## CsHg2GaSe4 (I222)
PBEsol results
elastic Debye temperature θD: 127.6 K

## Rb1 Se1 Te1 Y1 (R3m, No. 160)
PBEsol results
elastic Debye temperature θD: 214.0 K

## Zr2TiPt (P4/mmm)
LDA results
elastic Debye temperature θD: 293.1 K

## F2 H1 Na3 (Immm, No. 71)
PBEsol results
elastic Debye temperature θD: 477.6 K

## ordered Ta0.5Nb0.5N (Pmma, No. 51)
PBEsol results
elastic Debye temperature θD: 647.2 K

## Ag1 Br2 Cl4 Fr2 Sb1 (I4/mmm, No. 139)
PBEsol results
elastic Debye temperature θD: 150.7 K

## Ag1 Al1 Sn1 Te4 (I-4, No. 82)
PBEsol results
elastic Debye temperature θD: 170.1 K

## copper cadmium germanium sulfide (I-42m, No. 121)
PBEsol results
elastic Debye temperature θD: 311.6 K